Calculations on the complex formed by S incorporated on the O sublattice and Si incorporated on the Hf sublattice in monoclinic HfO2 (P2_1/c) (global-minimum configuration found for each charge state) with DD-r2SCAN (remark: not checked against measurements) yield a lowest principal value of the elastic dipole (positive if it expands the crystal) (charge 0) of 4.1 eV, a middle principal value of the elastic dipole (positive if it expands the crystal) (charge 0) of 8.2 eV and a highest principal value of the elastic dipole (positive if it expands the crystal) (charge 0) of 19.7 eV.
With r²SCAN, we obtain for the complex formed by Mg incorporated on the Si sublattice and Sn incorporated on the Si sublattice in α-quartz SiO2 (global-minimum configuration found for each charge state) (remark: the supercell may bias an open shell's anisotropy; not checked against measurements) a lowest principal value of the elastic dipole (positive if it expands the crystal) (charge -1, Fermi level at the valence band top) of -3.6 eV, a middle principal value of the elastic dipole (positive if it expands the crystal) (charge -1, Fermi level at the valence band top) of 3.4 eV and a highest principal value of the elastic dipole (positive if it expands the crystal) (charge -1, Fermi level at the valence band top) of 12.6 eV.
With r²SCAN, we obtain for the complex formed by a substitutional Se impurity and Cl in an interstitial position in diamond cubic Si (global-minimum configuration found for each charge state) a lowest principal value of the elastic dipole (positive if it expands the crystal) (charge +1, Fermi level at the valence band top) of 4.3 eV, a middle principal value of the elastic dipole (positive if it expands the crystal) (charge +1, Fermi level at the valence band top) of 6.1 eV and a highest principal value of the elastic dipole (positive if it expands the crystal) (charge +1, Fermi level at the valence band top) of 33.2 eV.
Calculations on the complex formed by B incorporated on the C sublattice and Sc incorporated on the Si sublattice in 4H-SiC (P6_3mc) (global-minimum configuration found for each charge state) with r²SCAN (remark: not checked against measurements) yield a lowest principal value of the elastic dipole (positive if it expands the crystal) (charge 0) of 11.6 eV, a middle principal value of the elastic dipole (positive if it expands the crystal) (charge 0) of 17.2 eV and a highest principal value of the elastic dipole (positive if it expands the crystal) (charge 0) of 21.3 eV.
Calculations on the complex formed by Fe incorporated on the Ga sublattice and F in an interstitial position in wurtzite GaN (P6_3mc) (global-minimum configuration found for each charge state) with HSE (remark: not checked against measurements) yield a lowest principal value of the elastic dipole (positive if it expands the crystal) (charge -1, Fermi level at the valence band top) of 10.7 eV, a middle principal value of the elastic dipole (positive if it expands the crystal) (charge -1, Fermi level at the valence band top) of 11.0 eV and a highest principal value of the elastic dipole (positive if it expands the crystal) (charge -1, Fermi level at the valence band top) of 12.9 eV.
With HSE, we obtain for the complex formed by Si incorporated on the Al sublattice and Zn incorporated on the Al sublattice in sapphire (Al2O3) (global-minimum configuration found for each charge state) (remark: not checked against measurements) a lowest principal value of the elastic dipole (positive if it expands the crystal) (charge 0) of 2.9 eV, a middle principal value of the elastic dipole (positive if it expands the crystal) (charge 0) of 3.3 eV and a highest principal value of the elastic dipole (positive if it expands the crystal) (charge 0) of 3.3 eV.
Calculations on the complex formed by O incorporated on the N sublattice and Ti incorporated on the Al sublattice in wurtzite AlN (global-minimum configuration found for each charge state) with HSE (remark: not checked against measurements) yield a lowest principal value of the elastic dipole (positive if it expands the crystal) (charge -1, Fermi level at the valence band top) of 0.2 eV, a middle principal value of the elastic dipole (positive if it expands the crystal) (charge -1, Fermi level at the valence band top) of 15.1 eV and a highest principal value of the elastic dipole (positive if it expands the crystal) (charge -1, Fermi level at the valence band top) of 15.8 eV.
With r²SCAN, we obtain for the complex formed by As incorporated on the Ge sublattice and N incorporated on the O sublattice in rutile GeO2 (P4_2/mnm) (global-minimum configuration found for each charge state) (remark: the supercell may bias an open shell's anisotropy; not checked against measurements) a lowest principal value of the elastic dipole (positive if it expands the crystal) (charge +1, Fermi level at the valence band top) of -1.5 eV, a middle principal value of the elastic dipole (positive if it expands the crystal) (charge +1, Fermi level at the valence band top) of 2.1 eV and a highest principal value of the elastic dipole (positive if it expands the crystal) (charge +1, Fermi level at the valence band top) of 5.1 eV.
With HSE, we obtain for the complex formed by In incorporated on the Y sublattice and an Y vacancy defect in cubic Y2O3 (minimum-energy geometry along the jump path) (remark: a rival form or path lies close; not checked against measurements) a lowest principal value of the elastic dipole (positive if it expands the crystal) (charge -3, Fermi level at the valence band top) of 5.2 eV, a middle principal value of the elastic dipole (positive if it expands the crystal) (charge -3, Fermi level at the valence band top) of 6.8 eV and a highest principal value of the elastic dipole (positive if it expands the crystal) (charge -3, Fermi level at the valence band top) of 16.0 eV.
Calculations on the complex formed by a Zn vacancy defect and H in an interstitial position in zinc-blende ZnTe (global-minimum configuration found for each charge state) with DD-r2SCAN (remark: not checked against measurements) yield a lowest principal value of the elastic dipole (positive if it expands the crystal) (charge -1, Fermi level at the valence band top) of -3.5 eV, a middle principal value of the elastic dipole (positive if it expands the crystal) (charge -1, Fermi level at the valence band top) of -1.7 eV and a highest principal value of the elastic dipole (positive if it expands the crystal) (charge -1, Fermi level at the valence band top) of -1.7 eV.
With r²SCAN, we obtain for Ca on Ga's site next to Cl on O's site in β-Ga2O3 (C2/m) (in its lowest form at each charge) (remark: not checked against measurements) a lowest principal value of the elastic dipole (positive if it expands the crystal) (charge 0) of 22.0 eV, a middle principal value of the elastic dipole (positive if it expands the crystal) (charge 0) of 25.0 eV and a highest principal value of the elastic dipole (positive if it expands the crystal) (charge 0) of 28.2 eV.
With HSE, we obtain for Cl on O's site next to Cl on O's site in Cu2O (Pn-3m) (in its lowest form at each charge) (remark: the supercell may bias an open shell's anisotropy; not checked against measurements) a lowest principal value of the elastic dipole (positive if it expands the crystal) (charge +1, Fermi level at the valence band top) of 7.3 eV, a middle principal value of the elastic dipole (positive if it expands the crystal) (charge +1, Fermi level at the valence band top) of 11.0 eV and a highest principal value of the elastic dipole (positive if it expands the crystal) (charge +1, Fermi level at the valence band top) of 15.4 eV.
With HSE, we obtain for the complex formed by Ca incorporated on the La sublattice and H in an interstitial position in rhombohedral perovskite LaAlO3 (global-minimum configuration found for each charge state) (remark: rough, as the host's stress is far from linear; not checked against measurements) a lowest principal value of the elastic dipole (positive if it expands the crystal) (charge 0) of -2.3 eV, a middle principal value of the elastic dipole (positive if it expands the crystal) (charge 0) of 2.8 eV and a highest principal value of the elastic dipole (positive if it expands the crystal) (charge 0) of 3.7 eV.
Calculations on the complex formed by Mg incorporated on the In sublattice and Mo incorporated on the In sublattice in bixbyite In2O3 (Ia-3) (global-minimum configuration found for each charge state) with HSE (remark: the supercell may bias an open shell's anisotropy; not checked against measurements) yield a lowest principal value of the elastic dipole (positive if it expands the crystal) (charge +1, Fermi level at the valence band top) of -9.8 eV, a middle principal value of the elastic dipole (positive if it expands the crystal) (charge +1, Fermi level at the valence band top) of -8.7 eV and a highest principal value of the elastic dipole (positive if it expands the crystal) (charge +1, Fermi level at the valence band top) of -6.8 eV.
With HSE, we obtain for the complex formed by Sc incorporated on the Ca sublattice and a Ca vacancy defect in CaF2 (Fm-3m) (minimum-energy geometry along the jump path) (remark: not checked against measurements) a lowest principal value of the elastic dipole (positive if it expands the crystal) (charge -1, Fermi level at the valence band top) of -0.3 eV, a middle principal value of the elastic dipole (positive if it expands the crystal) (charge -1, Fermi level at the valence band top) of 1.8 eV and a highest principal value of the elastic dipole (positive if it expands the crystal) (charge -1, Fermi level at the valence band top) of 2.2 eV.
Calculations on Mg on In's site next to a vacancy of P in zinc-blende InP (F-43m) (in its lowest form at each charge) with HSE yield a lowest principal value of the elastic dipole (positive if it expands the crystal) (charge +2, Fermi level at the valence band top) of 8.2 eV, a middle principal value of the elastic dipole (positive if it expands the crystal) (charge +2, Fermi level at the valence band top) of 10.3 eV and a highest principal value of the elastic dipole (positive if it expands the crystal) (charge +2, Fermi level at the valence band top) of 10.3 eV.
Calculations on the complex formed by Mg incorporated on the Si sublattice and P incorporated on the Si sublattice in beta-Si3N4 (global-minimum configuration found for each charge state) with DD-r2SCAN (remark: the supercell may bias an open shell's anisotropy; not checked against measurements) yield a lowest principal value of the elastic dipole (positive if it expands the crystal) (charge 0) of 7.6 eV, a middle principal value of the elastic dipole (positive if it expands the crystal) (charge 0) of 11.4 eV and a highest principal value of the elastic dipole (positive if it expands the crystal) (charge 0) of 12.9 eV.
Calculations on N on Ge's site next to N on Ge's site in diamond-cubic Ge (Fd-3m) (in its lowest form at each charge) with HSE yield a lowest principal value of the elastic dipole (positive if it expands the crystal) (charge 0) of -27.8 eV, a middle principal value of the elastic dipole (positive if it expands the crystal) (charge 0) of -27.8 eV and a highest principal value of the elastic dipole (positive if it expands the crystal) (charge 0) of 2.2 eV.
Calculations on the complex formed by Cl incorporated on the O sublattice and Nb incorporated on the Zr sublattice in monoclinic ZrO2 (P2_1/c) (global-minimum configuration found for each charge state) with r²SCAN (remark: the supercell may bias an open shell's anisotropy; not checked against measurements) yield a lowest principal value of the elastic dipole (positive if it expands the crystal) (charge +1, Fermi level at the valence band top) of -5.1 eV, a middle principal value of the elastic dipole (positive if it expands the crystal) (charge +1, Fermi level at the valence band top) of 0.7 eV and a highest principal value of the elastic dipole (positive if it expands the crystal) (charge +1, Fermi level at the valence band top) of 16.8 eV.
Calculations on a substitutional Hf impurity in C (Fd-3m) (global-minimum configuration found for each charge state) with r²SCAN yield a lowest principal value of the elastic dipole (positive if it expands the crystal) (charge +1, Fermi level at the valence band top) of 25.6 eV, a middle principal value of the elastic dipole (positive if it expands the crystal) (charge +1, Fermi level at the valence band top) of 47.4 eV and a highest principal value of the elastic dipole (positive if it expands the crystal) (charge +1, Fermi level at the valence band top) of 61.5 eV.